Calculated properties

At the DFT (r2SCAN) level, Pd5Al2 (Ibam) shows a nearest neighbours (Pd–Al) of 2.46 Å.
At the DFT (r2SCAN) level, AlMgZn5 (Pnma, no. 62) shows a nearest neighbours (Zn–Zn) of 2.47 Å, a nearest neighbours (Zn–Al) of 2.51 Å and a nearest neighbours (Mg–Zn) of 2.92 Å.
At the DFT (r2SCAN) level, AsNNi2Y (Cmcm, no. 63) shows a nearest neighbours (Ni–N) of 1.93 Å, a nearest neighbours (Ni–As) of 2.31 Å and a nearest neighbours (Y–N) of 2.44 Å.
At the DFT (r2SCAN) level, BaRh3Pb6 (Cmcm) shows a nearest neighbours (Rh–Pb) of 2.65 Å and a nearest neighbours (Ba–Pb) of 3.58 Å.
According to DFT (r2SCAN), Ca2Pt4Si3Sn (P-4m2, no. 115) has a nearest neighbours (Pt–Si) of 2.36 Å, a nearest neighbours (Pt–Sn) of 2.61 Å and a nearest neighbours (Ca–Pt) of 3.21 Å.
According to r2SCAN+rVV10, C16H12CdN10O6 (P-1, no. 2) has a nearest neighbours (C–H) of 1.08 Å, a nearest neighbours (C–N) of 1.17 Å, a nearest neighbours (O–N) of 1.22 Å, a nearest neighbours (C–C) of 1.37 Å and a nearest neighbours (Cd–N) of 2.29 Å.
According to DFT (r2SCAN), I6O18Rb2Rh (R-3, no. 148) has a nearest neighbours (I–O) of 1.80 Å, a nearest neighbours (Rh–O) of 1.98 Å and a nearest neighbours (Rb–O) of 2.89 Å.
At the r2SCAN+rVV10 level, AsSe (Pmma, no. 51) shows a nearest neighbours (As–Se) of 2.41 Å.